| formula | symmetry | system | theory | remark | result |
|---|---|---|---|---|---|
| polar orthorhombic (Pca21) Hf0.5Zr0.5O2 with Y on 6.25% of the cation sites and compensating vacancies on 1.56% of the O sites | - | stress-free, Hf15Zr15Y2O63 SQS supercell, one configuration | DFT (LDA) | not checked against measurements | mean optical permittivity 5.24 |
| AlN(10-10) + 4.3 Cl/nm² (adsorbed on the bare surface) | - | reaction 1/2 Cl2(g) → Cl(surface), periodic surface cell, 0.93 nm² in area | HSE06//r2SCAN+rVV10 | not checked against measurements; a rebuilt layer, which a real surface needn't reach | mean reaction energy (from zero up to this coverage) -1.86 eV; mean reaction energy (from 2.2 per nm² up to this coverage) -2.10 eV |
| Σ17 [001](530) STGB of an fcc aluminum bicrystal | - | - | DFT-PBEsol | not checked against measurements | work of separation 1.86 J/m² |
| gaseous SiH2 | - | name: silylene | PBE0-D3(BJ)//ωB97X-D3(BJ) | - | vertical ionization energy 9.34 eV; adiabatic ionization energy 8.93 eV |
| BaAg2As2 (barium silver arsenide) | I4/mmm, #139 | r2SCAN-relaxed structure | r2SCAN + Boltzmann transport with a constant mean free path | this method missed its lab check; the mean Hall coefficient's sign depends on the scattering that is assumed; the bands' parts of the mean Hall coefficient nearly cancel, so unequal scattering could change even its sign | ordinary weak-field Hall coefficient at 295 K (negative if electron-like) (field along a) -8.08 ×10⁻¹⁰ m³/C; ordinary weak-field Hall coefficient at 295 K (negative if electron-like) (field along c) -3.92 ×10⁻¹⁰ m³/C; ordinary weak-field Hall coefficient at 295 K (negative if electron-like) (averaged over directions) -6.70 ×10⁻¹⁰ m³/C |
| bare Ag(111) substrate | - | ordered monolayer of the carboxylic acid C19H38O2 (R-COOH → RCOO* + ½ H2, R = octadecyl), molecular coverage 5.56 nm⁻², 2 per periodic cell | rev-vdW-DF2 | not checked against measurements | reaction energy per molecule (from the uncoated surface and the gas, negative if favourable) -1.72 eV; reaction energy per area (from the uncoated surface and the gas, negative if favourable) -9.6 eV/nm²; work function of the uncoated surface 4.77 eV |
| gas-phase dissociation GaF3(SMe2) → GaF2(SMe2) + F | - | - | PBE0-D3(BJ)//ωB97X-D3(BJ) | not checked against measurements | bond dissociation energy at 0 K 5.35 eV |
| sublimation Zr2(C6H15NSi)2(NMe2)4(s) → Zr2(C6H15NSi)2(NMe2)4(g) (C6H15NSi has SMILES CC(C)(C)[Si](C)(C)[N-2]) | - | P21/c molecular crystal with 2 formula units in the primitive unit cell | r2SCAN-D4//rev-vdW-DF2 | the same calculation in rev-vdW-DF2 missed its lab check on differences between like compounds | static sublimation energy (no vibrations) 136.5 kJ/mol; sublimation enthalpy at 298 K 133.4 kJ/mol; D4 dispersion part of the static sublimation energy 97.6 kJ/mol |
| gaseous Mo(C4H6)⁻ | - | sextet, anion of: (butadiene)molybdenum | ωB97M-V//ωB97X-D3(BJ) | the doublet is spin-contaminated, so the true gap may differ much; a ground state's spin is unsure | electronic energy of the doublet relative to the sextet 0.13 eV |
| Rh(CH3CH(CH2)CH3)F5(ad) + H(ad) → RhF5(ad) + CH3CH(CH3)CH3(ad) (RhAl(110) slab, Al/Rh termination) | - | - | harmonic transition-state theory on optB88-vdW//rev-vdW-DF2 | the same calculation in rev-vdW-DF2 missed its lab check on barriers; only an estimate, as no saddle converged; a reactant or product has no intact minimum | log10 of the backward rate constant in s⁻¹ (300 °C, per site at unit coverages) -14.5 |
| solid Sn(tBu)2(C5H4NSe)2 (C5H4NSe has SMILES [Se-]c1ccccn1) | - | molecular crystal, space group C2, 1 formula unit per primitive cell | r2SCAN+rVV10//rev-vdW-DF2 | the same calculation in rev-vdW-DF2 missed its lab check on differences between like compounds | static sublimation energy (no vibrations) 149.9 kJ/mol; sublimation enthalpy at 298 K 146.7 kJ/mol |
| cubic BAs | F-43m | interstitial Al, with the pure elements as reservoirs | r2SCAN with HSE06 band edges | a lower state may be missing; not checked against measurements | formation energy with Fermi level in mid gap 6.61 eV; most stable charge with Fermi level in mid gap 2 e |